{"formula": "Mg2ZnO3", "sg": "Cmc2_1", "xc": "HSEsol", "calculated band gap [eV]": 4.26}
{"formula": "tristrontium aluminate (Sr3Al2O6)", "sg": "R-3", "xc": "DFT-HSE06", "calculated band gap [eV]": 4.94, "experiment": "Sr3Al2O6 (Pa-3): band gap 6.3 eV"}
{"formula": "Cu2ZnSnTe2Se2", "sg": "C2", "xc": "r²SCANh", "calculated band gap [eV]": 0.60}
{"formula": "Ag2SnTe2S", "sg": "Cmc2_1", "xc": "HSE06 with spin-orbit coupling", "calculated band gap [eV]": 0.50}